First-principles data

DD-RSH-CAM predicts that the In_Y defect in YAG (Y3Al5O12) (Ia-3d, No. 230) (remark: a charge may not be stable) has a no-phonon line energy for electron trapping by the defect in charge state +1 of 6.33 eV, a lattice relaxation energy for electron capture by the +1 charge state of 1.65 eV, an average vibrational quantum for electron capture by a centre of charge +1 of 68 meV, a lower bound on the HR factor for electron capture at charge +1 of 24.5, a classical barrier for nonradiative electron capture in the +1 charge state of 3.31 eV and a free-to-bound emission peak (radiative electron capture, initial q = +1) of 4.68 eV. harmonic transition-state theory on optB88-vdW//rev-vdW-DF2 predicts that the reaction Ti(CH3CH(CH3)O)2* + H* → Ti(CH3CH(CH3)O)* + CH3CH(CH3)OH* on Al-terminated Al3Ti(110) (remark: the same calculation in rev-vdW-DF2 missed its lab check on barriers; the saddle is only one stage's, and another may be higher; DFT didn't follow the whole path) has a base-10 logarithm of the per-site forward rate constant in s⁻¹ at 200 °C and unit coverages of -11.2, a base-10 logarithm of the per-site forward rate constant in s⁻¹ at 300 °C and unit coverages of -6.9, a base-10 logarithm of the per-site forward rate constant in s⁻¹ at 400 °C and unit coverages of -3.9 and a log10 of the reverse rate constant in s⁻¹ at 300 °C, per site at unit coverages of 8.4. ωB97M-V/SMD//B3LYP-D4 with no outer waters predicts that the aqueous conversion of [Ce(H3SiO4)(OH)(H2O)6]⁺ (square antiprismatic, doublet, ligand bound by 1 O, protonated at O ×3) to [Ce(H3SiO4)(OH)(H2O)5]⁺ (capped trigonal prismatic, doublet, ligand bound by 1 O, protonated at O ×3) (balanced by liquid water; ligand, in any protonation state: silicate) (remark: not checked against measurements) has a Gibbs energy change under standard-state conditions at 25 °C of 7.4 kJ mol⁻¹. r2SCAN+rVV10 on rescaled rev-vdW-DF2 geometries gives Br in place of one Al atom 5.5 Å below the Al-terminated γ-TiAl(110) surface (indices of the four-atom cell) (remark: the same calculation in rev-vdW-DF2 missed its lab check on pure metals; the slab may have a lower magnetic state) a Br-for-Al substitutional energy with μ(Br) = E(HBr, gas) − ½E(H2, gas) and μ(Al) = E(solid Al) per atom of 2.80 eV. ωB97M-V/SMD//B3LYP-D4 with 12 explicit outer waters and a learned potential's vibrations predicts that the aqueous conversion of [Ga(OH)3(H2O)2] (trigonal bipyramidal, singlet) to [Ga(OH)3(H2O)] (tetrahedral, singlet) (balanced by liquid water) (remark: not checked against measurements; unsure by about 10 kJ/mol) has a Gibbs energy change under standard-state conditions at 25 °C of 11.0 kJ mol⁻¹. r2SCAN+rVV10//rev-vdW-DF2 gives the reaction CCHCHCHCHCC* + O* → CCHCHCCHCC* + OH* on Mo(110) (remark: the same calculation in rev-vdW-DF2 missed its lab check) an activation barrier from reactants adsorbed at infinite separation of 1.69 eV. DD-RSH-CAM gives the Pd_Si defect in diamond cubic Si (Fd-3m, No. 227) a zero-phonon energy for hole capture at a centre of charge -1 of 0.89 eV. r²SCAN predicts that an O atom (neighbours Zn at 1.94 Å (which has 4 O), Zn at 1.95 Å (4 O), In at 2.02 Å (3 O); 2.99 Å from the defect) at an O vacancy holding one H (charge -1; as H on metal; the missing O was bonded to 3 In and 1 Ga; nearest metals In at 2.2 Å, In at 2.2 Å, Ga at 2.6 Å, In at 2.9 Å and In at 3.0 Å) in amorphous phase of In-Ga-Zn-O with 4:1:1 cation stoichiometry (remark: not checked against measurements; a learned potential made the glass; metals trap two of the electrons, and in HSE06 such forms are almost never as stable as charge +1; includes a lasting rearrangement of the glass; without the cell's charged background, about 0.2 eV higher per unit of positive charge; with the core hole its sign may differ) has an O 1s binding energy shift in the initial-state approximation, relative to the O mean in the pristine film of -0.53 eV and an O 1s binding energy shift in the initial-state approximation, relative to the same atom without the defect of -0.74 eV. PBEsol (partly with r2SCAN force constants) + T-matrix and Boltzmann transport gives the Si_C defect in diamond (C) (neutral) (remark: the same calculation in r2SCAN missed its lab check) a lattice heat conductivity for 1 × 10¹⁷ defects per cubic centimetre at 300 K of 2300 W m-1 K-1, a lattice thermal conductivity at 300 K for a defect concentration of 1 × 10¹⁸ cm⁻³ of 2220 W m-1 K-1, a phonon contribution to the thermal conductivity at 300 K with 1 × 10¹⁹ defects per cm³ of 1750 W m-1 K-1, a 300 K lattice thermal conductivity at a defect density of 1E20 cm-3 of 923 W m-1 K-1 and a lattice thermal conductivity at 300 K for a defect concentration of 1 × 10²¹ cm⁻³ of 383 W m-1 K-1. HSE06 ΔSCF on r2SCAN+rVV10 geometries gives an O atom (in C8H20HfO4; bonded to C and Hf, and to Si of the surface) of reacted Hf(OEt)4 (split into C6H15HfO3 (on O) and C2H5O (on Si)) on am-SiO2 with a surface OH concentration of 4.1 per nm² (coverage 0.34 per nm²) (remark: its lab check passed, but had no case like this; one small patch, and a learned potential made the glass; the surface is metastable, as it has a lower form; other products may be lower) an EB(O 1s) (adsorbate-free surface E_vac = 0, calibrated to one experimental line) of 538.33 eV and an EB(O 1s) − EB(substrate O 1s) of 0.16 eV. GGA-PBEsol gives Ru self-diffusion along the coincidence interface of Ru(0001) with β-Si3N4(0001) (matched at 25:3 surface cells, rotated by 30°, Si3N4 strained by 2.6% and 2.6%) (remark: the same calculation in r2SCAN missed its lab check; an idealized interface) a diffusion activation energy along [2-1-10], including any defect formation of 3.35 eV, a diffusion activation energy along [01-10], including any defect formation of 3.35 eV and an activation energy in the easiest direction minus the bulk value of -2.22 eV. r²SCAN predicts that a Ga atom (bonded to 5 O; 3.84 Å from the defect) at interstitial H (charge +1; as a hydroxyl; nearest metals Ga at 2.5 Å, Ga at 2.5 Å, Zn at 2.5 Å, Zn at 2.5 Å and Ga at 2.6 Å) in amorphous Ga-Zn mixed oxide with a molar Ga-to-Zn ratio of 5:1 (remark: not checked against measurements; a learned potential made the glass; includes a lasting rearrangement of the glass; without the cell's charged background, about 0.2 eV higher per unit of positive charge; with the core hole its sign may differ) has a Ga 1s binding energy shift in the initial-state approximation, relative to the Ga mean in the pristine film of 0.12 eV and a Ga 1s binding energy shift in the initial-state approximation, relative to the same atom without the defect of 0.10 eV. PBEsol on r2SCAN geometries predicts that the Cu_W defect in W2N (I41/amd, No. 141) (remark: not checked against measurements; the host's order may not be its lowest) has a Cu impurity formation energy, referenced to bulk Cu and bulk W of 0.52 eV. r2SCAN ΔSCF on r2SCAN+rVV10 geometries gives a C atom (in C4H12NSi; bonded to 3 H and Si; one of 2 alike) of the adsorbed product of the step SiMe2(NMe2)2 → SiMe2(NMe2)* + NMe2* on pristine TiN(100) (coverage 0.86 per nm²) (remark: its lab check passed, but had no case like this; the product may have lower forms; the hole is probably overscreened in this small cell) a C 1s core-electron binding energy (CEBE) from EF on a scale anchored to one measured line of 284.79 eV. LAK on r2SCAN geometries predicts that an O atom (bonded to 1 In, 1 Ga and 2 Zn; 3.43 Å from the defect) at interstitial H (charge +1; as a hydroxyl; nearest metals Ga at 2.6 Å, In at 2.6 Å, Zn at 2.6 Å, Zn at 2.9 Å and Ga at 3.2 Å) in a-InGaZnO4 (remark: such values missed their lab check; a learned potential made the glass; includes a lasting rearrangement of the glass) has a ¹⁷O C_Q of 3.05 MHz. RPBE//rev-vdW-DF2 predicts that H atom transfer from adsorbed SiHF to the Si-terminated (112) surface of tetragonal WSi2, leaving SiF* (remark: the surface itself rearranges; the barrier may be too low, as DFT didn't follow the whole path) has a forward barrier Ea,fwd, referenced to the adsorbed reactant of 0.69 eV.